| crystal | space group | method | remark | magnetization M [μB per atom] | expt. |
|---|---|---|---|---|---|
| As₂LiSn₂ | R-3m | rev-vdW-DF2 | - | 0.00 | - |
| Bi₄S₅Te | P2₁/c | r2SCAN+rVV10 | - | 0.00 | - |
| Ga₂Mg₂N₅P | Pca2₁ | r2SCAN+rVV10 | - | 0.00 | - |
| MgFe2Ni3Sb3 | I-4m2 | r²SCAN | - | 0.00 | - |
| O₅RhSr₂ | P2₁2₁2₁ | r²SCAN | - | 0.00 | - |
| NiO₆Os₂ | P4₂/mnm | r²SCAN | - | 0.00 | - |
| AsCrSe₄Zr₂ | P3m1 | r2SCAN+rVV10 | the magnetic order is undecided | 0.36 | - |
| CrO₄SeSn | P1 | r2SCAN+U+rVV10 | the magnetic order is undecided | 0.32 | - |
| manganese(II) oxide (MnO) | Pa-3 | r2SCAN+U | - | 0.00 | - |
| LaMoO₆SrTi | Pmmm | r²SCAN | - | 0.00 | - |
| Ta2Cr2C3 | R-3m | r²SCAN | - | 0.00 | - |
| Fe3C | R-3c | r²SCAN | - | 1.74 | Fe3C (cementite, Pnma): saturation moment per atom 1.2 μB (291 K, average per Fe atom at 18 C) |
| Co₁₃Fe₂ | P-1 | r²SCAN | - | 1.95 | - |
| Cr₂GeSn | Pmc2₁ | r²SCAN | - | 0.00 | - |
| SeTa | Pnma | r2SCAN+rVV10 | - | 0.00 | - |
| Mo3B | P2/m | r²SCAN | - | 0.00 | - |
| IrNiPdRuYZn | Cm | r²SCAN | - | 0.00 | - |
| CsNaPdTe2 | Cmc21 | r2SCAN+rVV10 | - | 0.00 | - |
| Mn₇Se₈ | P-4m2 | r²SCAN | the magnetic order is undecided | 0.20 | - |
| B₂O₅Si | I4₁/a | r2SCAN+rVV10 | - | 0.00 | - |
| Ca₃O₅Ti | R-3m | r²SCAN | - | 0.00 | - |
| CoPd₅Te₄ | C2 | r²SCAN | - | 0.00 | - |
| MoFeGe | Pnma | r²SCAN | - | 0.00 | - |
| DyNiO₄Pt | P-1 | r2SCAN+U | 4f moments left out | 0.04 | - |
| Mn₈Sn₅Ti₇ | Cmcm | r²SCAN | - | 0.11 | - |
| Mn2MoF7 | P21 | r2SCAN+U | - | 0.00 | - |
| KNiO₂ | C2/m | r²SCAN | the magnetic order is undecided | 0.00 | - |
| FeMn₂MoO₆ | P1 | r2SCAN+U | - | 0.40 | - |
| CuMg₂NiO₄ | I4/mcm | r2SCAN+U | - | 0.00 | - |
| Ba₂MnO₄ | I4/mmm | r2SCAN+U | - | 0.00 | - |
| N₄Si₂Zr | R-3m | r²SCAN | - | 0.00 | - |
| Se₅Ti₂ | P-3m1 | r2SCAN+rVV10 | - | 0.00 | - |